Calculations on a (110)-oriented CaInN surface in P4/nmm (10.2 Å film) with r²SCAN+D3(BJ) yield a surface energy of 0.67 J/m2.

Calculations on a (0001)-oriented ScIr2Ga4 surface in R-3m (6.9 Å film) with r2SCAN yield a computed band gap of 0.00 eV.

Calculations on a Na_Zr center in Al4Zr2C5 in R-3m (1 in 6) with PBEsol yield a substitution energy of 6.47 eV.

Calculations on VW2GeSi5 in I4mm with optB86b-vdW yield a density of states within about 0.4 eV of the Fermi level of 0.265 states/eV per atom.

Calculations on ScGa2CrO6 in R3 with LDA+U yield a net magnetic moment of 0.30 μB/atom.

Calculations on Fe8Co in I4/mmm with PBEsol yield a density of states within about 0.2 eV of the Fermi level of 0.846 states/eV per atom, a spin polarisation near the Fermi level of 32.28 %, a shear modulus (Hill average) of 100.7 GPa, a Young's modulus (Hill average) of 260.4 GPa, an elastic constant C11 of 305.0 GPa and an elastic constant C12 of 162.8 GPa.

Calculations on the (010) surface of La3Ag3In in P-1 (11.2 Å film) with r2SCAN yield a work function of 2.80 eV.

Calculations on a (110)-oriented Rb3RhH6 surface in Fm-3m (12.2 Å film) with HSE06 yield a computed smallest direct gap of 3.237 eV.